Simulation summary

V2O5 (P4/nmm)
functional: r2SCAN+U
shear modulus: 29 GPa
Young's modulus: 73 GPa

ScRh2Sn (I4/mmm)
functional: DFT-r2SCAN
density: 9.36 g/cm³
energy above competing phases: -68 meV/atom
cohesive energy: 5.46 eV/atom
states at Fermi level: 0.30 per eV per atom

AgAlBeSe3 (No. 4)
functional: r2SCAN+rVV10
volume: 21.7 Å³ per atom

O32Rh16Sr5 (No. 1)
functional: DFT-r2SCAN
elongation of the equilibrium shape: 1.45
flatness of the equilibrium shape: 1.05
share of the equilibrium shape on its main form of face: 27 %
mean surface energy of the equilibrium shape: 1.23 J/m²
formation energy of a 5 nm particle: -1.259 eV per atom
sphericity of the equilibrium shape: 0.89